Task: estimate the HSE06+D3 result for the tin telluride Sn₂Te₃ in R3̄m, rhombohedral (remark: without scattering by electrons; metallic, and in good metals electrons carry most of the heat; the lattice part leaves out scattering by electrons, so may be too high).
Answer: a-axis lattice thermal conductivity at room temperature (BTE, HSE06) 2.65 W/mK, b-axis lattice thermal conductivity at room temperature (HSE06, phonon BTE) 2.65 W/mK, c-axis lattice thermal conductivity at room temperature from the Boltzmann transport equation with HSE06 1.82 W/mK, largest principal value of the lattice thermal conductivity tensor at room temperature (HSE06, phonon BTE) 2.65 W/mK and κL,avg (300 K, isotopically pure, BTE, HSE06) 2.41 W/mK

Task: estimate the DFT-HSE06 result for Zn2SnGeP4 in I-4.
Answer: a-axis lattice thermal conductivity at room temperature (BTE, HSE06) 33.11 W/mK, b-axis lattice thermal conductivity at room temperature (HSE06, phonon BTE) 33.11 W/mK, c-axis lattice thermal conductivity at room temperature from the Boltzmann transport equation with HSE06 32.94 W/mK, MFP below which phonons contribute 50% of κ_lat at room temperature (HSE06, BTE) 461.8 nm, κL,avg (300 K, isotopically pure, BTE, HSE06) 35.79 W/mK and four-phonon scattering fraction for heat-carrying phonons at room temperature (BTE, HSE06) 9.2 %

Q: What does DFT-HSE06 give for Na2MgSnS4 in I-4?
A: The a-axis lattice thermal conductivity at room temperature (BTE, HSE06) is 2.56 W/mK, the b-axis lattice thermal conductivity at room temperature (HSE06, phonon BTE) is 2.56 W/mK, the c-axis lattice thermal conductivity at room temperature from the Boltzmann transport equation with HSE06 is 2.23 W/mK, the MFP below which phonons contribute 50% of κ_lat at room temperature (HSE06, BTE) is 25.6 nm, the κL,avg (300 K, isotopically pure, BTE, HSE06) is 2.46 W/mK and the four-phonon scattering fraction for heat-carrying phonons at room temperature (BTE, HSE06) is 14.1 %.

Task: estimate the DFT-HSE06 result for the barium copper scandium telluride BaCuScTe₃ in Cmcm, orthorhombic.
Answer: a-axis lattice thermal conductivity at room temperature (BTE, HSE06) 2.46 W/mK, b-axis lattice thermal conductivity at room temperature (HSE06, phonon BTE) 0.96 W/mK, c-axis lattice thermal conductivity at room temperature from the Boltzmann transport equation with HSE06 1.29 W/mK, MFP below which phonons contribute 50% of κ_lat at room temperature (HSE06, BTE) 13.4 nm, κL,avg (300 K, isotopically pure, BTE, HSE06) 1.58 W/mK and four-phonon scattering fraction for heat-carrying phonons at room temperature (BTE, HSE06) 12.1 %